ordered Hf₀.₅Zr₀.₅O₂ [I4₁/a], Zr-site Cu, substitution level 1/4 | r²SCAN | substitution energy 11.97 eV
ordered Ge₀.₁₂₅Si₀.₈₇₅ [R3], Ge-site As, substitution level 1/4 | MACE-MPA-0 (machine-learned potential) | substitution energy -0.14 eV
Cd₅ZnS₃Se₃ [P3m1], S-site Cl (next to 4 Cd), substitution level 1/9 | MACE-MPA-0 (machine-learned potential) | substitution energy -0.08 eV
Cs₄ZnCl₆ [Im-3m], Cl-site Br, substitution level 1/18 | SevenNet-l3i5+D3(BJ) (machine-learned potential) | substitution energy 0.18 eV
Pd₄Al₃Ge [R3], Ge-site Si, substitution level 1/4 | r²SCAN (remark: doubtful: it includes the strain energy of another functional's geometry) | substitution energy -0.36 eV
InGaP2 [Pm], Sn substituting for P (site 4 of 6), 1 in 12 | PET-OMat-S (machine-learned potential) | substitution energy 1.86 eV
SrBe₃O₄ [P-62c], Sr-site K, substitution level 1/6 | GGA-PBE | substitution energy 4.36 eV
HfMoCN [P3], Mo-site W (6-fold site), substitution level 1/9 | r²SCAN (remark: doubtful: it includes the strain energy of another functional's geometry) | substitution energy 0.01 eV
WSeS [P-1], P substituting for Se (site 1 of 2), 1 in 8 | r²SCAN (remark: doubtful: it includes the strain energy of another functional's geometry) | substitution energy 1.37 eV
LaBi₂ [Cmce], La-site Y, substitution level 1/8 | GGA-PBEsol | substitution energy 0.44 eV
ordered SnS₀.₅Se₀.₅ [R-3m], Se-site Br, substitution level 1/7 | LDA (remark: doubtful) | substitution energy 0.05 eV
ordered Ga₀.₆₂₅Al₀.₃₇₅As [P3m1], Ga-site Si (site 5 of 5), substitution level 1/15 | GGA-PBEsol (remark: doubtful: it includes the strain energy of another functional's geometry) | substitution energy 1.13 eV
ordered Al₀.₅In₀.₅GaS₃ [R3], Ga-site Ge (site 1 of 2), substitution level 1/6 | GGA-PBEsol | substitution energy 1.22 eV
B₂PN [P-4m2], P-site C, substitution level 1/8 | GGA-PBE (remark: doubtful) | substitution energy -0.31 eV
NbWSe₄ [P-3m1], Se-site Cl (site 4 of 4), substitution level 1/24 | GGA-PBE (remark: doubtful: it includes the strain energy of another functional's geometry) | substitution energy -0.93 eV
ScGaAl₂O₆ [R3], Ga-site Sn, substitution level 1/4 | GGA-PBE (remark: doubtful: it includes the strain energy of another functional's geometry) | substitution energy 2.92 eV
rhombohedral BiFeO3 [R3c], Mn substituting for Fe, 1 in 6 | revPBE (remark: doubtful: it includes the strain energy of another functional's geometry) | substitution energy -0.81 eV
CoNi₃Si₈ [Pm-3m], Ni-site Mn, substitution level 1/6 | GGA-PBE | substitution energy 0.32 eV
ordered Ge₁.₅Si₁.₅N₄ [Cc], Ge-site Sb (site 2 of 3), substitution level 1/6 | BLYP (remark: doubtful: it includes the strain energy of another functional's geometry) | substitution energy 3.79 eV
In2GaAlN4 [P21], Zn substituting for Ga, 1 in 4 | SevenNet-0 (machine-learned potential) | substitution energy 1.48 eV
MgCr₂O₄ [I4₁/amd], O-site F, substitution level 1/16 | r²SCAN | substitution energy 1.31 eV
W2MoVS8 [Pmm2], Nb substituting for W (site 2 of 2), 1 in 4 | PBE+D3(BJ) | substitution energy -0.53 eV
ordered Hf₀.₅Ti₀.₅NiSn [Pmn2₁], Sn-site As (next to 4 Hf, 4 Ni and 2 Ti), substitution level 1/8 | r²SCAN+SOC (remark: doubtful: it includes the strain energy of another functional's geometry) | substitution energy -0.24 eV
CsOs2O6 [I41/amd], Rb substituting for Cs, 1 in 4 | GGA-PBEsol (remark: doubtful: it includes the strain energy of another functional's geometry) | substitution energy 0.29 eV